Simulation summary

Within r2SCAN meta-GGA, a neutral P vacancy in Ga3P2As (I-4m2) (30-atom cell, from the pure elements) (remark: doubtful: it includes the strain energy of another functional's geometry) is found to have a formation enthalpy of 3.88 eV.
Within DFT (PBEsol), the neutral C vacancy in rhombohedral Ti₂CN (R3̄m, No. 166) (relative to the pure elements, supercell of 32 atoms) (remark: doubtful: it includes the strain energy of another functional's geometry) is found to have a formation enthalpy of 1.04 eV.
Within optB88-vdW, the neutral Cl vacancy (2-fold site) in monoclinic zirconium tetrachloride (P2/c, No. 13) (30-site supercell, μ_Zr at the Zr-rich limit) is found to have a formation enthalpy of 1.41 eV.
Within DFT (PBEsol), the neutral Al vacancy in orthorhombic AlGa₂N₃ (Imm2, No. 44) (relative to the pure elements, supercell of 30 atoms) is found to have a formation enthalpy of 9.37 eV.
Neutral interstitial Na in orthorhombic NaH₂N (relative to the pure elements, supercell of 32 atoms) was studied in PBE+D3(BJ) (remark: doubtful: it includes the strain energy of another functional's geometry), where its formation enthalpy equals 0.63 eV.
Within PET-MAD-S 1.6 (machine-learned potential), a neutral Nb-on-Mo antisite defect in hexagonal MoNbS₄ (P6̄m2, No. 187) (-1.2% biaxial (0001) strain, 24-atom supercell, elemental reference states) (remark: doubtful: it includes the strain energy of another functional's geometry) is found to have a formation enthalpy of -0.64 eV.
The neutral Ba vacancy in hexagonal ordered Ba₀.₅Sr₀.₅ZnGe (P6̄m2, No. 187) (relative to the pure elements, supercell of 24 atoms) was studied in WC (remark: doubtful: it includes the strain energy of another functional's geometry), where its formation enthalpy equals 3.26 eV.
A neutral C interstitial in delta-MoN (P63mc) (32-atom cell, Mo-rich) was studied in r2SCAN meta-GGA (remark: doubtful: it includes the strain energy of another functional's geometry), where its formation enthalpy equals 3.58 eV.
Within PBE+D3(BJ), neutral interstitial Se in trigonal NbSeTe (P3m1, No. 156) (relative to the pure elements, supercell of 36 atoms) is found to have a formation enthalpy of 1.15 eV.
Within DFT (PBEsol), a neutral Mo vacancy in K2MoO4 (Fd-3m) (28-atom cell, from the pure elements) is found to have a formation enthalpy of 16.79 eV.
A neutral vanadium-on-Hf antisite defect in monoclinic Hf₂TiVO₈ (P2/m, No. 10) (relative to the pure elements, supercell of 24 atoms) was studied in DFT (PBEsol) (remark: doubtful), where its formation enthalpy equals 3.32 eV.
The neutral F interstitial in rhombohedral gallium(II) sulfide (R3̄m, No. 166) ((0001) biaxial strain ε = +2.4%, 64-atom cell, S-rich limit) was studied in PBE+D3(BJ) (remark: doubtful), where its formation enthalpy equals -2.21 eV.
Within SevenNet-0 (machine-learned potential), the neutral Te vacancy (site 3 of 7) in trigonal ordered MoS₀.₂₅Te₁.₇₅ (P3m1, No. 156) (relative to the pure elements, supercell of 36 atoms) (remark: doubtful: it includes the strain energy of another functional's geometry) is found to have a formation enthalpy of 2.01 eV.
Within MACE-MPA-0+D3(BJ) (machine-learned potential), the neutral Ga vacancy (6-fold site) in alpha-Ga₄GeO₈ (relative to the pure elements, supercell of 26 atoms) is found to have a formation enthalpy of 9.96 eV.
Within PET-OMat-S (machine-learned potential), the neutral H interstitial in trigonal SnSi₅C₆ (P3m1, No. 156) (relative to the pure elements, supercell of 48 atoms) is found to have a formation enthalpy of 1.07 eV.
The neutral Li vacancy (5-fold site) in monoclinic Li₄AgF₅ (C2/m, No. 12) (relative to the pure elements, supercell of 30 atoms) was studied in DFT (PBEsol), where its formation enthalpy equals 4.86 eV.